{"compound": "monoclinic HfO2", "space_group": "P21/c", "system": "Sc on Hf's site next to interstitial H, net spin 1 μB at charge -1 and 0 μB at charge -2", "method": "HISS", "remark": "one charge is never the lowest (negative U); the pair isn't bound at some charges; such values missed their lab check", "E_rel (q = -1, from the q = -2 geometry) [eV]": 1.97, "E_rel (q = -2, from the q = -1 geometry) [eV]": 3.52}
{"compound": "beta-Si3N4", "space_group": "P63/m", "system": "Al on Si's site next to a vacancy of N, charge +1, spin 1/2, on the N site with 3 Si at a mean 1.73 Å, about Cs symmetry, nucleus: Si with 3 N at 1.69 Å, with the most spin, mean of 2 alike", "method": "r2SCAN on HSE06 geometries", "remark": "this charge is never the stable one; the isotropic part lacks core polarization", "²⁹Si a_iso [MHz]": -169, "b(²⁹Si) (A∥ = a + 2b) [MHz]": -19.9}
{"compound": "amorphous In-Ga-Zn-O (In:Ga:Zn = 2:1:1)", "system": "O atom (neighbours Ga at 1.86 Å (which has 5 O), Ga at 1.93 Å (5 O), In at 2.16 Å (4 O); 3.34 Å from the defect) at an O vacancy (charge +1; the missing O was bonded to 2 In and 1 Ga; nearest metals In at 1.9 Å, Ga at 2.2 Å, In at 2.2 Å, Zn at 3.8 Å and In at 3.9 Å)", "method": "DFT (r2SCAN)", "remark": "not checked against measurements; a learned potential made the glass; this form is never the stable one in HSE06", "A_iso(¹⁷O) [MHz]": -21.1, "smallest-magnitude principal value of the ¹⁷O hyperfine tensor [MHz]": -11.8, "intermediate-magnitude principal value of the ¹⁷O hyperfine tensor [MHz]": -11.9, "principal ¹⁷O hyperfine coupling constant of largest magnitude [MHz]": -39.7}
{"compound": "IGZO (InGaZnO₄)", "space_group": "P2/m", "system": "gallium interstitial, no cation disorder, net spin moment 0 μB in charge state +3 and 1 μB in charge state +2, charge state +3 being a metastable configuration", "method": "DFT (r2SCAN)", "remark": "the same atoms are lower as another defect; one charge is never the lowest (negative U); this method missed its lab check", "charge-state transition level (2+/3+) referenced to the VBM [eV]": 1.57, "charge-state transition level (2+/3+) under the CBM [eV]": 0.22}